DFT results

1. rock-salt BaO (space group Fm-3m), (001) surface, 13.7 Å film: LDA electron affinity 1.46 eV; vs experimental value: BaO (Fm-3m): electron affinity = 1.3 eV
2. ordered Mg0.25Zn0.75O (11-20) surface (space group No. 160), 8.1 Å slab: LDA electron affinity 4.55 eV
3. monoclinic aluminium niobate (100) surface, 11.6 Å slab: GGA-PBEsol electron affinity 4.36 eV
4. B1 potassium hydride (110) surface, 7.9 Å slab: LAK electron affinity 0.66 eV
5. In2NAs (100) surface (space group No. 31), 5.8 Å slab: GGA-PBEsol electron affinity 4.48 eV
6. Ga2TeSe (space group R3m), sheet, 1 layer: rSCAN (remark: doubtful) electron affinity 3.70 eV
7. SnSO4 (stannous sulfate) (space group No. 62), 2D sheet, 1-layer slab: LDA electron affinity 4.09 eV
8. MoWS2Te2 (space group No. 8), 2D sheet, N = 2 layers: HSE06@PBE electron affinity 3.71 eV